DFT results

PBEsol predicts that the band of the antisymmetric C-H stretch of CH3 bonded to C (6 modes per cell) at the reacting site after the step O-H* + Si(OEt)4 → O-Si(OEt)3* + EtOH on InGaZnO₄ (amorphous, surface OH: 6.9 nm⁻²) (1.2 nm² cell) (remark: not checked against measurements; one small patch, and a learned potential made the glass; the product may have lower forms) has a per-cell infrared absorption intensity for light polarized normal to the surface of 27 km/mol. r2SCAN+rVV10 gives the band of the bend of OH bonded to Si (one mode per cell) at the reacting site after the step O-HfCl(OH)2* + H2O → O-Hf(OH)3* + HCl (earlier: HfCl4 binds at O-H and loses Cl as HCl, then H2O replaces the grafted group's Cl with OH, releasing HCl (twice)) on OH-terminated α-cristobalite SiO₂(101) with 4.9 single Si-OH groups per nm² (1.6 nm² cell) (remark: not checked against measurements; the product may have lower forms) a per-cell infrared absorption intensity for light polarized normal to the surface of 31 km/mol. r2SCAN+rVV10 gives the band of the torsion of CH3 bonded to N (mixed with the skeletal bend at Ti bonded to three Ir and three N; 5 modes per cell) at the reacting site after the step Ti(NMe2)4 → Ti(NMe2)3* + NMe2* on bare Ir(111) surface (1.0 nm² cell) (remark: not checked against measurements; the product may have lower forms) a per-cell infrared absorption intensity for light polarized normal to the surface of 7.8 km/mol. rev-vdW-DF2 gives the band of the antisymmetric C-H stretch of CH3 bonded to three Mo (the lower in wavenumber of 2 such; one mode per cell) at the reacting site after the step NMe2* → NMe* + CH3* (earlier: NMe2 is adsorbed alone) on bare Mo(110) surface (1.1 nm² cell) (remark: not checked against measurements; the product may have lower forms) a per-cell infrared absorption intensity for light polarized normal to the surface of 0.0 km/mol. r2SCAN+rVV10 gives the band of the bend of OH bonded to Al and Hf (the lower in wavenumber of 2 such; one mode per cell) at the reacting site after the step O-H* + Hf(NMe2)4 → O-Hf(NMe2)3* + HNMe2 on AlN(10-10), with one OH on each top Al and one H on each top N (0.9 nm² cell) (remark: not checked against measurements; noisy force constants; the product may have lower forms; less sure, as it couples to atoms that were held) a per-cell infrared absorption intensity for light polarized normal to the surface of 0.5 km/mol. PBEsol gives the band of the Al-Cl stretch of Cl bonded to Al and Rh (one mode per cell) at the reacting site after the step AlCl3 → AlCl2* + Cl* on bare Rh(111) (1.0 nm² cell) (remark: not checked against measurements; the product may have lower forms) a per-cell infrared absorption intensity for light polarized normal to the surface of 5.3 km/mol. PBEsol predicts that the band of the Ge-N stretch of N bonded to two C and Ge (mixed with the motion of the slab's own bonds; the lower in wavenumber of 2 such; one mode per cell) at the reacting site after the step Ge-H* + Hf(NEtMe)4 → Ge-NEtMe* + HfH(NEtMe)3 on Ge(100)-(2×1), with one H on each dimer atom (1.3 nm² cell) (remark: not checked against measurements; the product may have lower forms) has a per-cell infrared absorption intensity for light polarized normal to the surface of 2.2 km/mol. rev-vdW-DF2 predicts that the band of the bend of CH bonded to two C and Ru (mixed with the C-C stretch of CH bonded to two C and Ru; the highest in wavenumber of 7 such; 2 modes per cell) at the reacting site after the step RuCp2 → Ru(C5H5)* + C5H5* on bare Ru(0001) surface (1.0 nm² cell) (remark: not checked against measurements; the product may have lower forms) has a per-cell infrared absorption intensity for light polarized normal to the surface of 0.0 km/mol. r2SCAN+rVV10 gives the band of the Mo-Cl stretch of Cl bonded to Mo (3 modes per cell) at the reacting site after the step O-H* + MoCl5 → O-MoCl4* + HCl on (0001)-oriented α-Al₂O₃ with a hydroxylated surface (15.3 bridging OH sites/nm²) (1.4 nm² cell) (remark: not checked against measurements; the product may have lower forms; less sure, as it couples to atoms that were held) a per-cell infrared absorption intensity for light polarized normal to the surface of 29 km/mol. PBEsol predicts that the band of the antisymmetric C-H stretch of CH3 bonded to N (the lower in wavenumber of 2 such; one mode per cell) at the reacting site after the step SiMe3(NMe2) → SiMe3* + NMe2* on bare La₂O₃(0001) in its hexagonal phase (1.2 nm² cell) (remark: not checked against measurements; the product may have lower forms; rough, from few k-points) has a total in-plane IR intensity per cell (both components added) of 73 km/mol. rev-vdW-DF2 predicts that the band of the Zr-O stretch of O bonded to Hf and Zr (mixed with the antisymmetric Zr-O stretch of O bonded to Hf and three Zr; one mode per cell) at the reacting site before the step O-H* + O-HfCl3* → (O)2HfCl2* + HCl (earlier: HfCl4 binds at O-H and loses Cl as HCl) on OH-terminated monoclinic ZrO₂(1̄11) (4.5 bridging OH nm⁻²) (1.3 nm² cell) (remark: not checked against measurements; less sure, as it couples to atoms that were held) has a per-cell infrared absorption intensity for light polarized normal to the surface of 20 km/mol. PBEsol predicts that the band of the Si-N stretch of NH2 bonded to Si (3 modes per cell) at the reacting site before the step N-H* + Si(nPr)(OMe)3 → N-Si(nPr)(OMe)2* + MeOH on β-Si₃N₄(0001) surface terminated with 6.0 NH₂ and 6.0 NH per nm² (1.5 nm² cell) (remark: not checked against measurements; rough, from few k-points) has a total in-plane IR intensity per cell (both components added) of 320 km/mol.